DFT results

PtS2Se4SnZr (Cm) by MACE-MPA-0 (machine-learned potential) (remark: doubtful: it includes the strain energy of another functional's geometry) → formation energy referenced to the Cm phases of ZrSnPtS6 and ZrSnPtSe6 -5.956 meV per atom